First-principles data

At the r²SCAN+D3(BJ) level, P₄Se₄Br₃Cl (space group No. 8) shows a mean distance from the P site to its 6 nearest neighbours of 2.712 Å.
According to r²SCAN, In₃GaP₂Sb₂ (space group No. 12) has a mean distance from the P site to its 6 nearest neighbours of 2.744 Å.
According to r²SCAN, Zr₆ScGa₂P₃ (space group No. 12) has a mean distance from the P site to its 6 nearest neighbours of 2.562 Å.
According to r²SCAN, Lu2BiPO8 (space group C2) has a mean distance from the P site to its 6 nearest neighbours of 2.002 Å.
At the r²SCAN level, Sr2SbSnP (space group P21/m) shows a mean distance from the P site to its 6 nearest neighbours of 2.961 Å.